- La₆FeBi₂ in P6̄2m, fixed Y₆FeBi₂ cell: PBEsol N(E) within ~0.2 eV of E_F 1.379 states/eV per atom